First-principles data

Calculations on a surface Zr atom (bonded to 6 O, and to Cl of the adsorbate; 1.7 Å below the adsorbate-free surface's top heavy atom; one of 2 alike) beside intact adsorbed Si(nPr)Cl3 on (-111)-oriented monoclinic ZrO$_2$ after surface hydroxylation (4.5 × 10¹⁴ OH/cm² in bridging sites) (adsorbed at an areal density of 0.75/nm²) with r2SCAN ΔSCF on r2SCAN+rVV10 geometries (remark: its lab check passed, but had no case like this; partly dissociated, with a bond stretched by over 18%; its calibration, in a metal, may not carry over; at best metastable, as a reacted form is lower; a bond of the surface opens; less sure for a transition metal in a compound) yield a core-level Zr 3d5/2 binding energy (from the vacuum level of the adsorbate-free surface, calibrated to one measured line) of 186.32 eV.